Relaxed structures from a DFT study of the etch step *Al + *NH + HF(g) + NH3(g) → *Al-F + *NH-H + NH3(g) (HF splitting its H-F bond over Al and NH, with NH3 as the proton's relay) on AlN(10-10), with one OH on each top Al and one H on each top N

They can include metastable forms, forms that only their symmetry keeps from distorting, and reference structures, such as a clean host or a free molecule. Many lattices were held, and may come from another functional. Learned potentials proposed many of the starting structures, and made any amorphous part.

A slab (48 Al, 1 F, 25 H, 48 N and 12 O atoms), relaxed in r2SCAN+rVV10 with the first 66 atoms held:
134
Lattice="10.556 0 0 -4.6852 8.7729 0 0 0 30" pbc="T T F"
H 3.759 1.331 6
H 6.495 2.793 6.001
H -1.322 4.256 6
H 1.415 5.717 6.001
H 4.154 7.18 6
H -3.665 8.642 6.001
O 1.744 0.235 6.521
O 4.482 1.697 6.521
O 7.219 3.159 6.521
O -0.599 4.622 6.521
O 2.139 6.083 6.521
O 4.877 7.546 6.521
H 8.129 1.276 7.295
H 0.311 2.738 7.295
H 3.049 4.2 7.295
H 5.787 5.662 7.295
H -2.032 7.125 7.295
H 0.706 8.587 7.295
Al 1.382 0.71 8.15
N 8.305 0.917 8.241
Al 4.12 2.172 8.15
N 0.487 2.38 8.241
Al 6.857 3.634 8.15
N 3.225 3.842 8.241
Al -0.961 5.096 8.15
N 5.963 5.304 8.241
Al 1.777 6.558 8.15
N -1.856 6.766 8.241
Al 4.515 8.021 8.15
N 0.882 8.228 8.241
Al 6.636 0.75 9.088
N 3.014 0.944 9.072
Al -1.182 2.212 9.088
N 5.751 2.406 9.072
Al 1.556 3.675 9.088
N 8.489 3.868 9.072
Al 4.293 5.137 9.088
N 0.671 5.33 9.072
Al -3.525 6.599 9.088
N 3.409 6.792 9.072
Al -0.787 8.061 9.088
N -4.409 8.254 9.072
Al 0 -0.001 10.861
N 6.924 0.212 10.868
Al 2.738 1.462 10.861
N -0.894 1.675 10.868
Al 5.475 2.924 10.861
N 1.844 3.137 10.868
Al -2.343 4.386 10.861
N 4.582 4.599 10.868
Al 0.395 5.848 10.861
N -3.237 6.061 10.868
Al 3.133 7.31 10.861
N -0.499 7.523 10.868
Al 5.278 0.001 11.768
N 1.645 0.212 11.762
Al 8.015 1.463 11.768
N 4.383 1.675 11.762
Al 0.197 2.925 11.768
N 7.121 3.137 11.762
Al 2.935 4.387 11.768
N -0.697 4.599 11.762
Al 5.673 5.849 11.768
N 2.041 6.061 11.762
Al -2.145 7.311 11.768
N 4.778 7.523 11.762
N 8.291 0.928 13.545
Al 4.107 2.189 13.55
Al 6.828 3.662 13.536
N 3.223 3.869 13.549
Al -0.976 5.129 13.544
Al 1.764 6.596 13.545
Al 1.372 0.727 13.555
N 0.478 2.404 13.55
N 5.96 5.346 13.57
N -1.869 6.797 13.569
Al 4.51 8.032 13.553
N 0.852 8.258 13.57
Al 9.372 2.191 14.415
N 5.752 2.407 14.446
Al 1.571 3.674 14.427
N 8.482 3.856 14.399
N 0.675 5.346 14.43
Al 6.645 0.729 14.455
N 3.011 0.943 14.462
Al 4.31 5.123 14.46
Al -3.485 6.575 14.516
N 3.41 6.793 14.451
Al -0.794 8.034 14.505
N -4.397 8.249 14.473
Al 10.5 0.05 16.218
N 6.925 0.205 16.234
Al 2.744 1.527 16.218
N 9.619 1.694 16.199
Al 5.454 2.951 16.223
N 1.849 3.174 16.202
Al 8.173 4.333 16.166
N 4.592 4.614 16.242
Al 0.419 5.877 16.215
Al 3.133 7.329 16.235
N -3.183 6.012 16.306
N -0.528 7.519 16.31
N -0.715 4.566 16.948
N 4.396 1.655 17.066
Al 0.184 2.939 17.05
N 7.119 3.089 17.072
N 2.067 6.042 17.081
N 4.81 7.501 17.08
N 1.485 0.544 17.193
Al 8.012 1.436 17.155
Al 2.952 4.374 17.157
Al 5.71 5.832 17.204
Al 0.61 8.761 17.186
Al -1.825 6.723 17.514
H -2.989 8.529 17.817
H 1.154 1.192 17.95
H 4.199 1.998 18.015
H 6.921 3.459 18.011
H -0.695 4.768 17.967
H 1.84 6.367 18.029
H 4.617 7.856 18.027
O 0.333 2.519 18.738
F -3.028 7.254 18.669
O 8.279 0.887 18.78
O 3.082 3.756 18.773
O 5.724 5.122 18.797
O -0.713 6.232 18.798
O 0.962 8.384 18.839
H 6.429 0.026 19.23
H 1.04 2.95 19.239
H 8.96 1.338 19.294
H 3.812 4.128 19.287
H -0.303 6.917 19.343
H 6.21 5.596 19.477

A slab (48 Al, 1 F, 25 H, 48 N and 12 O atoms), relaxed in r2SCAN+rVV10 with the first 66 atoms held:
134
Lattice="10.556 0 0 -4.6852 8.7729 0 0 0 30" pbc="T T F"
H 3.759 1.331 6
H 6.495 2.793 6.001
H -1.322 4.256 6
H 1.415 5.717 6.001
H 4.154 7.18 6
H -3.665 8.642 6.001
O 1.744 0.235 6.521
O 4.482 1.697 6.521
O 7.219 3.159 6.521
O -0.599 4.622 6.521
O 2.139 6.083 6.521
O 4.877 7.546 6.521
H 8.129 1.276 7.295
H 0.311 2.738 7.295
H 3.049 4.2 7.295
H 5.787 5.662 7.295
H -2.032 7.125 7.295
H 0.706 8.587 7.295
Al 1.382 0.71 8.15
N 8.305 0.917 8.241
Al 4.12 2.172 8.15
N 0.487 2.38 8.241
Al 6.857 3.634 8.15
N 3.225 3.842 8.241
Al -0.961 5.096 8.15
N 5.963 5.304 8.241
Al 1.777 6.558 8.15
N -1.856 6.766 8.241
Al 4.515 8.021 8.15
N 0.882 8.228 8.241
Al 6.636 0.75 9.088
N 3.014 0.944 9.072
Al -1.182 2.212 9.088
N 5.751 2.406 9.072
Al 1.556 3.675 9.088
N 8.489 3.868 9.072
Al 4.293 5.137 9.088
N 0.671 5.33 9.072
Al -3.525 6.599 9.088
N 3.409 6.792 9.072
Al -0.787 8.061 9.088
N -4.409 8.254 9.072
Al 0 -0.001 10.861
N 6.924 0.212 10.868
Al 2.738 1.462 10.861
N -0.894 1.675 10.868
Al 5.475 2.924 10.861
N 1.844 3.137 10.868
Al -2.343 4.386 10.861
N 4.582 4.599 10.868
Al 0.395 5.848 10.861
N -3.237 6.061 10.868
Al 3.133 7.31 10.861
N -0.499 7.523 10.868
Al 5.278 0.001 11.768
N 1.645 0.212 11.762
Al 8.015 1.463 11.768
N 4.383 1.675 11.762
Al 0.197 2.925 11.768
N 7.121 3.137 11.762
Al 2.935 4.387 11.768
N -0.697 4.599 11.762
Al 5.673 5.849 11.768
N 2.041 6.061 11.762
Al -2.145 7.311 11.768
N 4.778 7.523 11.762
Al 1.368 0.732 13.543
Al 4.117 2.201 13.539
Al 4.483 8.046 13.541
N 8.286 0.953 13.561
N 0.472 2.405 13.557
Al 6.847 3.658 13.554
N 3.211 3.871 13.553
Al -0.975 5.123 13.554
N 5.954 5.331 13.557
Al 1.764 6.579 13.556
N -1.866 6.79 13.551
N 0.874 8.249 13.554
N 3.03 0.926 14.417
N 5.757 2.41 14.443
Al 1.564 3.654 14.45
N 6.145 8.244 14.423
Al 6.635 0.723 14.49
Al -1.176 2.204 14.457
N -2.063 3.887 14.486
Al 4.305 5.124 14.458
N 0.664 5.321 14.473
Al -3.504 6.58 14.46
N 3.406 6.799 14.458
Al -0.762 8.024 14.462
Al 2.87 1.469 16.169
N 9.66 1.625 16.217
Al 5.497 2.954 16.222
N 1.9 3.094 16.205
Al -2.39 4.475 16.248
N 4.582 4.591 16.229
Al 0.381 5.915 16.237
Al 3.068 7.344 16.245
N -0.522 7.534 16.241
Al 5.784 8.684 16.177
N 6.896 0.228 16.271
N -3.252 6.146 16.265
N 1.53 0.393 17.082
N 4.459 1.69 17.085
Al 0.567 2.239 17.135
N 7.163 3.14 17.079
Al 2.945 4.355 17.15
N 2.044 6.001 17.063
N 4.752 7.464 17.102
Al 8.016 1.448 17.15
Al 5.666 5.809 17.185
N -0.809 4.821 17.272
Al -2.104 7.422 17.344
Al 0.498 8.719 17.439
H -0.395 4.066 17.842
H 4.159 2.061 17.997
H 6.929 3.455 18.029
H -1.197 5.379 18.048
H 1.891 6.395 18.007
H 4.567 7.851 18.036
H 1.586 0.472 18.107
O -1.081 8.443 18.537
O 8.393 0.953 18.779
O 0.359 2.66 18.79
O 3.037 3.747 18.779
O 5.647 5.121 18.787
F -2.555 6.484 18.75
O 1.415 8.151 18.834
H 2.248 8.579 19.08
H 1.157 3.036 19.203
H 9.025 1.463 19.297
H 3.762 4.118 19.301
H 6.282 5.5 19.402
H -0.856 8.083 19.399

A slab (48 Al, 1 F, 25 H, 48 N and 12 O atoms), relaxed in r2SCAN+rVV10 with the first 66 atoms held:
134
Lattice="10.556 0 0 -4.6852 8.7729 0 0 0 30" pbc="T T F"
H 3.759 1.331 6
H 6.495 2.793 6.001
H -1.322 4.256 6
H 1.415 5.717 6.001
H 4.154 7.18 6
H -3.665 8.642 6.001
O 1.744 0.235 6.521
O 4.482 1.697 6.521
O 7.219 3.159 6.521
O -0.599 4.622 6.521
O 2.139 6.083 6.521
O 4.877 7.546 6.521
H 8.129 1.276 7.295
H 0.311 2.738 7.295
H 3.049 4.2 7.295
H 5.787 5.662 7.295
H -2.032 7.125 7.295
H 0.706 8.587 7.295
Al 1.382 0.71 8.15
N 8.305 0.917 8.241
Al 4.12 2.172 8.15
N 0.487 2.38 8.241
Al 6.857 3.634 8.15
N 3.225 3.842 8.241
Al -0.961 5.096 8.15
N 5.963 5.304 8.241
Al 1.777 6.558 8.15
N -1.856 6.766 8.241
Al 4.515 8.021 8.15
N 0.882 8.228 8.241
Al 6.636 0.75 9.088
N 3.014 0.944 9.072
Al -1.182 2.212 9.088
N 5.751 2.406 9.072
Al 1.556 3.675 9.088
N 8.489 3.868 9.072
Al 4.293 5.137 9.088
N 0.671 5.33 9.072
Al -3.525 6.599 9.088
N 3.409 6.792 9.072
Al -0.787 8.061 9.088
N -4.409 8.254 9.072
Al 0 -0.001 10.861
N 6.924 0.212 10.868
Al 2.738 1.462 10.861
N -0.894 1.675 10.868
Al 5.475 2.924 10.861
N 1.844 3.137 10.868
Al -2.343 4.386 10.861
N 4.582 4.599 10.868
Al 0.395 5.848 10.861
N -3.237 6.061 10.868
Al 3.133 7.31 10.861
N -0.499 7.523 10.868
Al 5.278 0.001 11.768
N 1.645 0.212 11.762
Al 8.015 1.463 11.768
N 4.383 1.675 11.762
Al 0.197 2.925 11.768
N 7.121 3.137 11.762
Al 2.935 4.387 11.768
N -0.697 4.599 11.762
Al 5.673 5.849 11.768
N 2.041 6.061 11.762
Al -2.145 7.311 11.768
N 4.778 7.523 11.762
Al 1.367 0.734 13.543
Al 4.116 2.205 13.541
N -1.864 6.791 13.547
Al 4.483 8.043 13.541
N 8.281 0.948 13.557
N 0.475 2.409 13.557
Al 6.846 3.654 13.557
N 3.21 3.875 13.559
Al -0.973 5.124 13.554
N 5.955 5.326 13.554
Al 1.764 6.578 13.558
N 0.873 8.248 13.55
N 3.025 0.938 14.423
Al 9.378 2.201 14.445
N 6.149 8.235 14.415
Al 6.632 0.719 14.489
N 5.753 2.406 14.452
Al 1.565 3.658 14.461
N -2.058 3.885 14.482
Al 4.312 5.124 14.468
N 0.662 5.325 14.481
Al -3.502 6.571 14.452
N 3.406 6.797 14.463
Al -0.767 8.034 14.451
Al 2.863 1.488 16.179
N 9.651 1.615 16.189
Al 5.488 2.949 16.236
N 1.892 3.114 16.229
Al 8.168 4.463 16.246
N 4.599 4.604 16.238
Al 0.37 5.926 16.241
N -0.537 7.546 16.223
Al 5.78 8.69 16.161
N 6.887 0.21 16.271
N -3.236 6.126 16.252
Al 3.082 7.337 16.253
N 1.527 0.425 17.065
Al 8.022 1.441 17.146
N 4.447 1.665 17.119
Al 0.545 2.251 17.138
N 7.163 3.127 17.069
N 2.036 6.01 17.081
N 4.763 7.463 17.106
Al 2.962 4.36 17.171
Al 5.703 5.823 17.229
N -0.826 4.85 17.299
Al -2.183 7.439 17.294
Al 0.521 8.705 17.402
H -0.445 4.069 17.879
H 4.153 2.104 18.007
H 6.943 3.439 18.023
H 1.919 6.362 18.039
H 4.61 7.883 18.032
H 1.484 0.441 18.093
H -1.122 5.454 18.074
O -0.974 8.081 18.539
F -3.197 7.009 18.673
O 8.538 1.075 18.772
O 0.204 2.674 18.76
O 3.215 3.755 18.768
O 5.694 5.015 18.788
O 1.588 8.386 18.81
H -0.563 2.184 19.117
H 7.831 0.577 19.218
H 4.017 4.13 19.167
H -1.25 8.309 19.431
H 6.19 5.491 19.459
H 1.115 8.128 19.605

A slab (48 Al, 1 F, 25 H, 48 N and 12 O atoms), relaxed in r2SCAN+rVV10 with the first 66 atoms held:
134
Lattice="10.556 0 0 -4.6852 8.7729 0 0 0 30" pbc="T T F"
H 3.759 1.331 6
H 6.495 2.793 6.001
H -1.322 4.256 6
H 1.415 5.717 6.001
H 4.154 7.18 6
H -3.665 8.642 6.001
O 1.744 0.235 6.521
O 4.482 1.697 6.521
O 7.219 3.159 6.521
O -0.599 4.622 6.521
O 2.139 6.083 6.521
O 4.877 7.546 6.521
H 8.129 1.276 7.295
H 0.311 2.738 7.295
H 3.049 4.2 7.295
H 5.787 5.662 7.295
H -2.032 7.125 7.295
H 0.706 8.587 7.295
Al 1.382 0.71 8.15
N 8.305 0.917 8.241
Al 4.12 2.172 8.15
N 0.487 2.38 8.241
Al 6.857 3.634 8.15
N 3.225 3.842 8.241
Al -0.961 5.096 8.15
N 5.963 5.304 8.241
Al 1.777 6.558 8.15
N -1.856 6.766 8.241
Al 4.515 8.021 8.15
N 0.882 8.228 8.241
Al 6.636 0.75 9.088
N 3.014 0.944 9.072
Al -1.182 2.212 9.088
N 5.751 2.406 9.072
Al 1.556 3.675 9.088
N 8.489 3.868 9.072
Al 4.293 5.137 9.088
N 0.671 5.33 9.072
Al -3.525 6.599 9.088
N 3.409 6.792 9.072
Al -0.787 8.061 9.088
N -4.409 8.254 9.072
Al 0 -0.001 10.861
N 6.924 0.212 10.868
Al 2.738 1.462 10.861
N -0.894 1.675 10.868
Al 5.475 2.924 10.861
N 1.844 3.137 10.868
Al -2.343 4.386 10.861
N 4.582 4.599 10.868
Al 0.395 5.848 10.861
N -3.237 6.061 10.868
Al 3.133 7.31 10.861
N -0.499 7.523 10.868
Al 5.278 0.001 11.768
N 1.645 0.212 11.762
Al 8.015 1.463 11.768
N 4.383 1.675 11.762
Al 0.197 2.925 11.768
N 7.121 3.137 11.762
Al 2.935 4.387 11.768
N -0.697 4.599 11.762
Al 5.673 5.849 11.768
N 2.041 6.061 11.762
Al -2.145 7.311 11.768
N 4.778 7.523 11.762
Al 4.106 2.198 13.548
Al 6.844 3.66 13.547
Al -0.978 5.121 13.548
Al 1.761 6.584 13.55
Al 4.504 8.038 13.549
Al 1.37 0.729 13.55
N 8.295 0.94 13.552
N 0.476 2.404 13.554
N 3.215 3.875 13.557
N 5.953 5.332 13.556
N -1.873 6.791 13.56
N 0.859 8.254 13.565
Al 6.646 0.736 14.441
N 3.017 0.944 14.443
Al -1.168 2.188 14.45
N 5.753 2.411 14.447
Al 1.564 3.665 14.444
N -2.06 3.86 14.444
N 3.408 6.794 14.444
Al 4.313 5.126 14.47
N 0.664 5.339 14.453
Al 7.044 6.569 14.476
Al -0.793 8.034 14.477
N -4.406 8.248 14.451
Al 10.549 0.011 16.226
N 6.931 0.208 16.222
Al 2.73 1.5 16.209
N 9.66 1.667 16.241
Al 5.464 2.989 16.219
N 1.838 3.146 16.219
Al 8.203 4.402 16.214
Al 0.364 5.883 16.229
Al 3.132 7.319 16.221
N 4.591 4.637 16.256
N -3.223 6.039 16.252
N -0.545 7.528 16.29
Al 5.289 0.014 17.09
N 1.664 0.236 17.072
Al 8.021 1.439 17.142
N 4.403 1.676 17.053
Al 0.215 2.894 17.141
N 7.143 3.106 17.062
Al 2.944 4.367 17.145
N -0.684 4.567 17.075
N 2.042 6.041 17.067
N 4.781 7.506 17.09
Al 5.735 5.865 17.317
Al -2.24 7.296 17.304
H 1.406 0.606 17.997
H 4.197 2.012 18.002
H 6.911 3.426 18.01
H 1.885 6.358 18.028
H 4.592 7.899 18.02
H -0.822 4.838 18.051
F -3.548 6.916 18.585
O 8.15 0.886 18.796
O 0.391 2.374 18.793
O 3.005 3.761 18.779
O 5.519 4.897 18.797
O 0.885 8.318 18.772
O -1.195 7.059 18.91
H -0.292 7.559 19.076
H 1.156 2.764 19.241
H 3.813 4.09 19.207
H 1.661 8.685 19.224
H 8.866 1.27 19.318
H 5.95 5.297 19.556
H -1.767 7.077 19.686
